Nd2PdO4 (I4/mmm): calculated and measured properties

Lattice constant a: calculated: PBEsol 3.977 Å | expt.: 4.002 Å (X-ray powder diffraction)
Lattice constant c: calculated: PBEsol 11.75 Å | expt.: 12.44 Å (X-ray powder diffraction)
Density: calculated: r2SCAN 7.68 g/cm³; PBEsol 8.198 g/cm³; PBE 7.566 g/cm³ | expt.: 7.654 g/cm³ (X-ray density, X-ray powder diffraction)